BaCdAsF (space group P4/nmm), -0.75% uniaxial strain along [001] by hybrid DFT (HSE06) => calculated band gap 1.6 eV
HfSe6Zr2 (space group P-31c, no. 163), biaxially strained by -1% in the (0001) plane by GLLB-SC => electron effective mass 0.49 electron masses
CGe5Si5Ta (space group P3m1, no. 156) by PET-OMat-S (machine-learned potential) => formation energy 0.4 eV per atom
BaCoP2Rh (space group I-4m2, no. 119) by PET-OMat-S (machine-learned potential) => bulk modulus 73 GPa